[r2SCAN meta-GGA] La2Ni4CuAs3 in P-4m2: bulk modulus = 127 GPa
[r2SCAN meta-GGA] Hf2N2S in P-3m1: bulk modulus = 178 GPa
[r2SCAN meta-GGA] AgGa4RhY2 in Amm2: bulk modulus = 102 GPa
[r2SCAN meta-GGA] Sr2Ni3Si2 in Pmma: bulk modulus = 76 GPa